Simulation summary

isolated Ru_ad on Ir(111) with a 1/4 ML O adlayer | r²SCAN+rVV10 (remark: a lower site may have been missed; the adatom is metastable, as it's lower once it enters or rearranges the surface; the added element's arrangement is assumed) | minimum adatom–O distance in the ground-state adsorption geometry: 1.79 Å | Δz from the clean surface's topmost atom, at the most stable binding site: 0.89 Å | Bader charge at the most stable site: 1.43 e | abs(m$_s$) of the adatom from Hirshfeld partitioning, lowest-energy adsorption site: 0.00 Bohr magnetons
a single Na adatom on bare anatase TiO2(101) | r²SCAN+rVV10 | minimum adatom–O distance in the ground-state adsorption geometry: 2.18 Å | Δz from the clean surface's topmost atom, at the most stable binding site: 1.00 Å | Bader charge at the most stable site: 0.91 e | abs(m$_s$) of the adatom from Hirshfeld partitioning, lowest-energy adsorption site: 0.00 Bohr magnetons
individual tin atom on a bare (0001)-oriented alpha-Al$_2$O$_3$ substrate | r²SCAN+rVV10 | minimum adatom–O distance in the ground-state adsorption geometry: 2.16 Å | Δz from the clean surface's topmost atom, at the most stable binding site: 1.83 Å | Bader charge at the most stable site: 0.21 e | abs(m$_s$) of the adatom from Hirshfeld partitioning, lowest-energy adsorption site: 0.00 Bohr magnetons